Nb2InScS8 in No. 3 by MACE-MPA-0+D3(BJ) (machine-learned potential) (remark: doubtful: the cell and its end members may not have kept one structure) → energy of mixing from ScNbS4 and InNbS4 in the P2/c structure 10.93 meV/atom